Simulation summary

germanium, interstitial Zn, minimum-energy configuration at every charge state by DD-r²SCAN => Ω_rel for q = +1 with EF at the valence-band maximum 17.4 Å3, Ω_rel for q = +1 with EF at the conduction-band minimum 25.2 Å3, slope of defect formation energy vs. (001) biaxial tensile strain, charge state +1, Fermi level at VBM -104 meV/%, strain derivative of the defect formation energy under uniaxial tension along [110], charge state +1, Fermi level at the VBM -51 meV/%
amorphous Al2O3 with 7.2 OH per nm², dicarbonyl(methylcyclopentadienyl)(nitrosyl)molybdenum adsorbed on a full inhibitor layer of aniline (bound by aniline + OH* → C6H6N* + H2O; 4.5 per nm²), less one molecule per cell,, 1.11 nm² cell by optB88-vdW//r²SCAN+rVV10 (remark: not checked against measurements; one patch of a glass that a learned potential made; the slab has a lower form) => E_ads of the molecule (negative = bound) -0.83 eV
amorphous In-Ga-Zn oxide (In:Ga:Zn = 2:3:1), O atom (neighbours Zn at 1.87 Å (which has 3 O), In at 2.15 Å (5 O), In at 2.20 Å (6 O); 2.97 Å from the defect) at an O vacancy holding one H (charge 0; as H on metal; the missing O was bonded to 2 Ga and 1 Zn; nearest metals Zn at 2.1 Å, In at 2.1 Å, In at 2.5 Å, Ga at 3.2 Å and Ga at 3.6 Å) by LAK on r²SCAN geometries (remark: not checked against measurements; a learned potential made the glass; this form is never the stable one in HSE06) => oxygen-17 isotropic hyperfine coupling (HFC) -94.0 MHz, principal ¹⁷O HFCC (smallest in magnitude) -76.0 MHz, ¹⁷O hyperfine coupling Ayy (intermediate-magnitude principal value) -77.0 MHz, largest-magnitude principal value of the ¹⁷O hyperfine tensor -128 MHz
4H-SiC in P63mc, interstitial W, 4H polytype, charge +2, atom: C with 3 Si at 1.85 to 1.93 Å and 1 W at 2.09 Å, 2.1 Å from the defect by PBEsol ΔSCF on r²SCAN geometries (remark: such values missed their lab check) => C 1s BE shift referenced to the same crystallographic site in the pristine host 0.98 eV, C 1s core-level binding energy shift relative to the average over C sites in the perfect crystal 0.95 eV
AsH3 adsorbed on bare Rh(111), coverage 1.01 per nm², intact by vdW-DF2 (remark: the same calculation in r2SCAN+rVV10 missed its lab check; at best metastable, as a reacted form is lower in r2SCAN+rVV10) => ΔE_ads (negative means binding) -0.82 eV
C in Fd-3m, Cu on C's site, net spin 2 μB at charge -1 and 1 μB at charge -2 by r²SCAN (remark: such energies were too low in their lab check) => vertical luminescence energy for conduction-band electron capture, initial defect charge -1 0.67 eV, E_opt (vertical), electron photoionization to the conduction band from charge -2 0.95 eV, photon energy of vertical emission on hole capture at charge -2, if radiative 3.41 eV, vertical excitation energy from the VBM to the defect level, initial charge state -1 3.69 eV
amorphous multicomponent oxide with In, Ga and Zn cations in a mole ratio of 1:1:4, O atom (bonded to 1 Ga and 3 Zn; 3.78 Å from the defect) at interstitial H (charge -1; as a hydroxyl; nearest metals Zn at 2.5 Å, Zn at 2.5 Å, Zn at 2.5 Å, Zn at 2.6 Å and Zn at 3.1 Å) by r²SCAN (remark: not checked against measurements; a learned potential made the glass; metals trap two of the electrons, and in HSE06 such forms are almost never as stable as charge +1; without the cell's charged background, about 0.2 eV higher per unit of positive charge; with the core hole its sign may differ) => initial-state O 1s binding energy relative to the average for oxygen in the defect-free film -0.38 eV, initial-state oxygen 1s core-electron binding energy minus that of the same atom without the defect 0.00 eV
tungsten in Im-3m, #229, one-dimensional strain normal to (111), laterally clamped by r²SCAN => true tensile stress at 18% strain 46.6 GPa, true tensile stress at 21% strain 49.3 GPa, true tensile stress at 24% strain 51.3 GPa, true tensile stress at 27% strain 52.8 GPa, true tensile stress at 30% strain 53.7 GPa, true tensile stress at 33% strain 53.9 GPa
reaction ZnHBr(g) + e⁻ → ZnH⁻(g) + Br(g) by r²SCAN-D4//ωB97X-D3(BJ) (remark: not checked against measurements) => thermochemical reaction threshold ΔE(0 K) 3.33 eV
elementary step SiHCl₃* → SiCl₃* + H* on the Si termination of tetragonal MoSi₂(112) at 16.9 nm⁻² F precoverage, in-plane cell area 1.24 nm² by rev-vdW-DF2 (remark: this method missed its lab check on clean surfaces' barriers; the surface itself rearranges; the layer rearranges into a higher form than its reference, and a lower one may exist; may include a further rebuilding of the surface; further bonds break past the saddle) => forward barrier Ea,fwd, referenced to the adsorbed reactant 3.42 eV, reverse barrier height, Eb,rev, from products at infinite separation on the surface 2.26 eV, apparent activation barrier, referenced to the gas-phase reactant 3.05 eV, ΔETS relative to the clean surface (gas-phase reference for both) 2.95 eV
gaseous Ga(acac)2, name: bis(acetylacetonato)gallium by r²SCAN-D4//ωB97X-D3(BJ) (remark: not checked against measurements) => vertical ionization energy 5.03 eV, adiabatic IP 4.72 eV, EA_v 0.62 eV, EA_ad (rearranged anion structure) 1.58 eV, vertical detachment energy of the isomerized anion 3.38 eV
fcc Cu Σ13(431)[-111] STGB by RPBE (remark: the same calculation in r2SCAN missed its lab check) => grain boundary energy per unit area 0.760 J/m²
aqueous cleavage of the Si-O bond of Si(CH3)2(OSi(CH3)3)-OSi(CH3)3 by acid hydrolysis with H3O⁺, 1 M etchant, +3 explicit H2O, direct reaction, no adduct formed by B3LYP-D4/C-PCM (remark: this method missed its lab check; the vibrations don't confirm a saddle; probably too high, as the hydronium must stay beside the bond) => Gibbs free energy rise ΔG (25 °C, between the two barrier-defining points of ωB97M-V) 98.3 kJ/mol
a 6-atom Ta cluster on bare MgO(100), lowest form found, unreacted with the surface by rev-vdW-DF2 (remark: the same calculation in r2SCAN+rVV10 missed its lab check; the program warned about an electronic state) => energy cost of splitting off one atom as an isolated adatom 4.39 eV
boron phosphide in F-43m, #216, Cd solute atom at an B lattice site, coherent TB on (111),, twinned by rotation, not reflection, net charge -1 by r²SCAN (VASP) (remark: not checked against measurements; uncertain by about 0.005 eV from the potential step across the fault) => dopant segregation energy at the site closest to the fault plane, taken from the side of the polar fault with the lower dopant energy, negative values meaning segregation is favored -0.201 eV
conversion of adsorbed MoCl₄ and adsorbed SiH₃ into adsorbed MoCl₃ and adsorbed SiH₃Cl on Si-terminated Mo₃Si(110) by harmonic transition-state theory on RPBE//rev-vdW-DF2 => log10 of the forward rate constant in s⁻¹ at 200 °C, per site at unit coverages 5.9, log10 of the forward rate constant in s⁻¹ at 300 °C, per site at unit coverages 7.1, log10 of the forward rate constant in s⁻¹ at 400 °C, per site at unit coverages 7.9, log10(k_rev/s⁻¹) at 300 °C, per site at unit coverages 1.1
YSi in Cmcm, Si vacancy by r²SCAN (remark: this method missed its lab check on diffusion in compounds; a lower path may exist; uses lower magnetic states in which it wasn't relaxed) => Em (∥ a) 4.19 eV, Qa (E_f + Em), stoichiometric crystal at 300 °C 6.27 eV, migration barrier along b 4.30 eV, activation energy for diffusion along b (formation + migration), stoichiometric crystal at 300 °C 6.38 eV
cleavage of a bond to H in SiH₂N(C(CH₃)(NCH₃))(CH₃)* forming SiHN(C(CH₃)(NCH₃))(CH₃)* and H* on ruthenium (0001) by optB88-vdW//rev-vdW-DF2 (remark: the same calculation in rev-vdW-DF2 missed its lab check) => forward barrier Ea,fwd, referenced to the adsorbed reactant 0.04 eV
reaction Rh(CH₂CHCH₂)(CO)₂(g) + SiH₄(g) → Rh(SiH₃)(CO)₂(g) + CH₃CHCH₂(g) by CCSD(T)//ωB97X-D3(BJ) (remark: not checked against measurements) => enthalpy of reaction at 298 K 63.5 kJ/mol
a-In-Ga-O (cation ratio In:Ga = 3:1), O atom (bonded to 2 In and 1 Ga; 3.58 Å from the defect) at interstitial H (charge -1; as a hydroxyl; nearest metals In at 2.6 Å, In at 2.8 Å, In at 2.8 Å, In at 2.9 Å and Ga at 3.0 Å) by r²SCAN (remark: such values missed their lab check; a learned potential made the glass; the structure isn't a minimum in HSE06; it may ionize in a larger cell; metals trap two of the electrons, and in HSE06 such forms are almost never as stable as charge +1; includes a lasting rearrangement of the glass) => ¹⁷O C_Q 5.37 MHz, electric field gradient asymmetry parameter 0.59
O₂* → 2 O* step over Ir(111) with ethylcyclopentadienyl (EtCp) preadsorbed at 1.9 ligands/nm², in-plane cell area 1.61 nm² by r²SCAN+rVV10//rev-vdW-DF2 (remark: the same calculation in rev-vdW-DF2 missed its lab check on clean surfaces' barriers; the clean surface's cell may differ in width) => ΔETS relative to the clean surface (gas-phase reference for both) -0.13 eV
vacuum-separated ZrO₂ (001) slab containing 6 cation planes and constructed from the nonpolar orthorhombic structure (space group Pbcn), orientation given for a 5.0 × 5.6 × 5.2 Å bulk cell, each surface carrying 2 adsorbed H₂O per 28 Å² by PBEsol on r²SCAN+rVV10 geometries (remark: the same calculation in r2SCAN+rVV10 missed its lab check; the Pbcn crystal isn't quite a minimum; it may have no barrier to the lower form; rough, as the bare film leaves this phase; only metastable) => average adsorption energy E_ads per H₂O molecule, referenced to the clean slab (negative if favourable) -1.447 eV
LiAg in I4₁/amd, #141, after r2SCAN structural relaxation by LAK + Boltzmann transport with a constant mean free path (remark: not checked against measurements; the lattice has imaginary phonons at 295 K in one or more functionals) => three-axis average of the transverse orbital MR at a field-mean free path product of 100 T nm 0.93 %, three-axis average of the transverse orbital MR at a field-mean free path product of 1000 T nm 26 %, longitudinal orbital magnetoresistance Δρ/ρ at Bℓ = 100 T nm, averaged over three axes 0.51 %, longitudinal orbital magnetoresistance Δρ/ρ at Bℓ = 1000 T nm, averaged over three axes 17 %
amorphous In-Ga-Zn oxide (In:Ga:Zn = 5:1:3), O atom (bonded to 3 In and 1 Zn; 3.92 Å from the defect) at interstitial H (charge +1; as a hydroxyl; nearest metals Zn at 2.4 Å, In at 2.5 Å, In at 2.8 Å, In at 3.0 Å and In at 3.1 Å) by HSE06 on r²SCAN geometries (remark: such values missed their lab check; a learned potential made the glass) => ¹⁷O C_Q -2.83 MHz